Computed values

| compound | symmetry | system | lab value | functional | calculated band gap [eV] |
|---|---|---|---|---|---|
| CuAu-ordered In₀.₅Ga₀.₅P | - | ε_[001] = -1%, uniaxial | unstrained In0.5Ga0.5P (alloy, F-43m): band gap = 1.92 eV (298 K, totally disordered alloy, near 1:1 Ga:In) | HSE06 | 1.8 |
| trigonal Sr₂CN₂F₂ | P3̄m1 | ε_[11̄00] = +0.5%, uniaxial | - | HISS | 5.6 |